Simulation summary

Crystal; Space group; Case; Theory; Remark; Energy of formation [eV]
PtSnTiS₆; Cm; neutral S-site vacancy (V_S) (next to 2 Pt and 1 Ti), 27-atom supercell, elemental reference states; r²SCAN+rVV10; -; 1.98
FeMnBaAs₂; I4̄m2; neutral As-site vacancy (V_As), 25-atom supercell, elemental reference states; SevenNet-0 (machine-learned potential); -; 2.77
Fe₂P₂O₇; C2/m; neutral O-site vacancy (V_O) (site 3 of 3), 33-atom supercell, elemental reference states; PBEsol; -; 3.44
Zn₆Fe₆Hf; C2/m; neutral Zn-site vacancy (V_Zn) (site 3 of 3), 26-atom supercell, elemental reference states; PBEsol; doubtful: it relaxed to a cell whose proportions differ from the given one's by over 8%; 1.78
TaTi₃C; C2/m; neutral C-site vacancy (V_C), 30-atom supercell, elemental reference states; r²SCAN+SOC; doubtful: it includes the strain energy of another functional's geometry; 2.43
cubic Mn₂O₃; -; neutral O-site vacancy (V_O), O-rich environment, 40 atoms per supercell; HSE06; doubtful: it includes the strain energy of another functional's geometry; 2.20
MoW₅Ta₂; Pbam; neutral W-site vacancy (V_W) (site 1 of 3), 32-atom supercell, elemental reference states; r²SCAN; -; 4.03
Sn₂Pb₅Se₆Te; P1; neutral Se-site vacancy (V_Se) (site 6 of 6), 28-atom supercell, elemental reference states; r²SCAN; doubtful: it includes the strain energy of another functional's geometry; 2.35
UNi2Al3; Cmmm; neutral Al vacancy (site 1 of 2), 36-atom cell, from the pure elements; r²SCAN; -; 2.49
ZnHgMg₂Te₄; P3m1; neutral Zn-site vacancy (V_Zn), 32-atom supercell, elemental reference states; LDA; doubtful: it includes the strain energy of another functional's geometry; 2.58
Th3P4-type Pa₃As₄; -; neutral As-site vacancy (V_As), As-rich environment, 28 atoms per supercell; r²SCAN; -; 3.37
Hf₃PTe₃; P2₁/m; neutral Hf-site vacancy (V_Hf) (12-fold site), 28-atom supercell, elemental reference states; HSE06; doubtful: it includes the strain energy of another functional's geometry; 3.14
Al₃Ga₄Sb₇; P1; neutral Al-on-Ga antisite (Al_Ga) (site 2 of 2), 28-atom supercell, elemental reference states; SOGGA; -; 0.12
Ga₆P₃As₂Sb; Pm; neutral F interstitial (Fᵢ), 24-atom supercell, elemental reference states; PBEsol+D3; doubtful: it includes the strain energy of another functional's geometry; -1.93
GaScMg; P31m; neutral Mg-site vacancy (V_Mg), 27-atom supercell, elemental reference states; MACE-MPA-0 (machine-learned potential); -; 1.30
AgAu₂; I4₁/amd; neutral Ag interstitial (Agᵢ), Ag-rich environment, 24 atoms per supercell; SCAN; doubtful: it includes the strain energy of another functional's geometry; 3.32
ZnRu₅Hf₄; P4/mmm; neutral Ru-on-Zn antisite (Ru_Zn), 40-atom supercell, elemental reference states; PET-OMat-S (machine-learned potential); -; 1.22
Cd3Zn4Se7; R3; neutral O interstitial, 28-atom cell, from the pure elements; MACE-MPA-0+D3(BJ) (machine-learned potential); -; -0.10
CrSn4Se8; R-3m; neutral Se vacancy (3-fold site), 26-atom cell, from the pure elements; PBEsol; -; 0.88
Ag₂AuMg₃; P3̄m1; neutral Mg-site vacancy (V_Mg) (next to 7 Ag and 1 Au), 36-atom supercell, elemental reference states; MS-B86bl; doubtful: it includes the strain energy of another functional's geometry; 1.53
Sc₂TeSe; P6̄m2; neutral Sc-site vacancy (V_Sc), 36-atom supercell, elemental reference states; PBEsol; -; 1.03
CoRu₅MoW; Amm2; neutral Ru-site vacancy (V_Ru) (site 1 of 3), 32-atom supercell, elemental reference states; HSE06; doubtful: it includes the strain energy of another functional's geometry; 3.36
K₄H₃F; Pm3̄m; neutral K-site vacancy (V_K) (next to 2 F and 4 H), 32-atom supercell, elemental reference states; PBEsol; -; 3.21
Al₃GaIn₂N₆; Pm; neutral In-site vacancy (V_In) (site 2 of 2), 24-atom supercell, elemental reference states; BEEF-vdW; doubtful: it includes the strain energy of another functional's geometry; 4.99
SnK₂SeTe; P1̄; neutral K-site vacancy (V_K) (6-fold site), 30-atom supercell, elemental reference states; HSE06; doubtful: it includes the strain energy of another functional's geometry; 2.29
Nb2VSi2; P4/mbm; neutral Si vacancy, 30-atom cell, from the pure elements; r²SCAN+SOC; -; 2.65
Zn₃PdPt₂Zr₃; P31m; neutral B interstitial (Bᵢ), 27-atom supercell, elemental reference states; PET-OMAD-S (machine-learned potential); -; 1.31
Al₃InP₃As; Cm; neutral As-site vacancy (V_As), 48-atom supercell, elemental reference states; PET-OMat-S (machine-learned potential); -; 3.77
W₄Ta₂CN₅; P3m1; neutral N-site vacancy (V_N) (site 5 of 5), 48-atom supercell, elemental reference states; PET-MAD-S 1.6 (machine-learned potential); -; 2.08
YRu2Ga2B; P4/mmm; neutral Ga vacancy, 24-atom cell, from the pure elements; optB88-vdW; doubtful: it includes the strain energy of another functional's geometry; 2.16
LaAlGeO5; C2/c; neutral Ge vacancy, 48-atom cell, from the pure elements; PBEsol; -; 7.09
AgAuPdSc; I4̄m2; neutral Au-on-Sc antisite (Au_Sc), 32-atom supercell, elemental reference states; PBEsol; -; 2.14